amorphous Si3N4 with 4.3 NH2 and 4.3 NH per nm², bis(cyclopentadienyl)dimethylhafnium adsorbed on a full inhibitor layer of butanal (bound by butanal → C4H8O*; 0.9 per nm²), 1.16 nm² cell | r2SCAN+rVV10 (remark: one patch of a glass that a learned potential made; the slab has a lower form) | min. d(H···H) between adsorbate and surface: 1.99 Å | height of the precursor Hf atom above the topmost heavy atom of the undisturbed layer: -1.4 Å | Bader net charge of the adsorbate: 0.00 e